First-principles data

| Crystal | Space group | System | Theory | Remark | Substitution energy [eV] |
|---|---|---|---|---|---|
| pyrochlore Lu2Sn2O7 | - | Lu-site Sr (Sr_Lu), site fraction 1/8 | PBEsol | - | 3.6 |
| ordered Hg0.5Zn0.5S0.75Te0.25 | Pm | S-site Br (Br_S) (site 3 of 6), site fraction 1/12 | r2SCAN | - | 0.4 |
| Cu2 Se3 Si1 | Cmc2_1 | Si-site Bi (Bi_Si), site fraction 1/6 | BEEF-vdW | doubtful: it includes the strain energy of another functional's geometry | 0.9 |
| Pb2SeTe | P2/m | S substituting for Se (site 2 of 2), 1 in 6 | TPSS | doubtful: it includes the strain energy of another functional's geometry | 0.2 |
| Hf4FeGa | P4/mcc | Pb substituting for Ga, 1 in 4 | PBEsol | - | 1.1 |
| Y5P4Sb | R-3m | Si substituting for P (site 1 of 2), 1 in 12 | HSE06 | - | 2.8 |
| C3 Ta4 V2 | P3m1 | Ta-site Mn (Mn_Ta) (site 3 of 4), site fraction 1/16 | HSE06 | doubtful | 2.1 |
| Si1 Ta1 Te1 | P4/nmm | Te-site Se (Se_Te), site fraction 1/8 | r²SCAN+rVV10 | - | -0.6 |
| Mg1 Te7 Zn6 | R3m | Zn-site Ga (Ga_Zn) (site 5 of 6), site fraction 1/18 | r²SCAN+D4 | doubtful | 1.4 |
| CrTiZrN3 | I4mm | O substituting for N (next to 4 Cr, 1 Ti and 1 Zr), 1 in 15 | r2SCAN | doubtful: it includes the strain energy of another functional's geometry | -1.7 |
| As1 Ga4 N1 P2 | Cm | P-site Te (Te_P) (site 2 of 2), site fraction 1/8 | r²SCAN+rVV10 | - | 1.3 |
| NbFeRh6 | P4/mmm | Ni substituting for Fe, 1 in 4 | r²SCAN+rVV10 | doubtful: it includes the strain energy of another functional's geometry | 0.8 |
| Cs2 F4 O2 Os1 | I4/mmm | O-site S (S_O), site fraction 1/8 | MS1 | doubtful: it includes the strain energy of another functional's geometry | 2.5 |
| Au1 Cl2 Cs4 H1 | P2/m | Cl-site I (I_Cl) (site 1 of 2), site fraction 1/8 | HSE06 | - | 0.7 |
| HfRh4Zn2Al | P4/mmm | Pt substituting for Rh, 1 in 16 | SevenNet-l3i5 (machine-learned potential) | - | -0.1 |
| La1 Li1 Pt1 Sn1 | F-43m | Pt-site Ag (Ag_Pt), site fraction 1/8 | HSE06 | doubtful: it includes the strain energy of another functional's geometry | 2.2 |
| Al1 Fe4 Si3 | P4/mmm | Al-site In (In_Al), site fraction 1/4 | PBEsol | - | 3.0 |
| A15 Mo3Pt | - | Mo-site Mn (Mn_Mo), site fraction 1/24 | PBEsol | - | 0.2 |
| ordered Sn0.375Si0.625 | I-42m | Sn-site Sb (Sb_Sn) (site 2 of 2), site fraction 1/15 | r²SCAN+SOC | doubtful | 0.8 |
| Ag1 Nb1 O7 Se2 | Cmcm | Se-site Te (Te_Se), site fraction 1/8 | vdW-DF-cx | doubtful: it includes the strain energy of another functional's geometry | -0.9 |
| Ba2 Mg1 O1 Sr1 | P4/mmm | Ba-site Ca (Ca_Ba), site fraction 1/12 | r²SCAN+rVV10 | - | 0.0 |
| tetradymite-type Bi2Te2Se | - | Se-site I (I_Se), site fraction 1/7 | LDA | doubtful | 0.0 |
| CdHgTe2 | I-42d | Ga substituting for Cd, 1 in 8 | MACE-MPA-0 (machine-learned potential) | - | 0.6 |
| BaHf3N4 | P63/mmc | Bi substituting for Hf (site 2 of 2), 1 in 18 | PET-MAD-S 1.6 (machine-learned potential) | - | 6.3 |